Computed values

crystal	case	theory	remark	log10 of the rate constant of the forward reaction in s⁻¹ (250 °C)
amorphous MoO3 slab with a surface OH density of 4.1 per nm², modeling the native oxide on molybdenum	reaction C2H5O* → C2H4 + OH* at a full inhibitor layer of ethanol (bound by EtOH + OH* → C2H5O* + H2O; 3.4 per nm²), 1.46 nm² supercell	transition-state theory on HSE06-D3(BJ)//r2SCAN+rVV10	r2SCAN+rVV10 missed its lab check on layers' densities and losses; from a constrained structure, not a true saddle; one patch of a glass that a learned potential made; with estimated vibrations	-2.1
amorphous Al2O3 surface with an OH density of 7.2 nm⁻²	reaction C8H17S* → C8H16 + SH* at a full inhibitor layer of 1-octanethiol (bound by OctSH + OH* → C8H17S* + H2O; 4.5 per nm²), 1.11 nm² supercell	transition-state theory on optB88-vdW//r2SCAN+rVV10	r2SCAN+rVV10 missed its lab check on layers' densities and losses; one patch of a glass that a learned potential made; the slab has a lower form; with estimated vibrations	-6.4
amorphous SiO2 with 4.1 OH per nm²	reaction C5H13O3Si* + H* → C5H14O3Si at a full inhibitor layer of trimethoxy(propyl)silane (bound by Si(nPr)(OMe)3 + H* → SiC5H13O2* + CH4O; 2.8 per nm²), 1.45 nm² cell	transition-state theory on HSE06-D3(BJ)//r2SCAN+rVV10	r2SCAN+rVV10 missed its lab check on layers' densities and losses; a higher saddle may lie on the way; one patch of a glass that a learned potential made; the slab has a lower form; with estimated vibrations	-22.0
bare W(110) slab	reaction C2H5O* → C2H4O + H* at a full inhibitor layer of ethanol (bound by EtOH → C2H5O* + ½ H2; 6.7 per nm²), 1.48 nm² supercell	transition-state theory on optB88-vdW//r2SCAN+rVV10	r2SCAN+rVV10 missed its lab check on layers' densities and losses; with estimated vibrations	6.0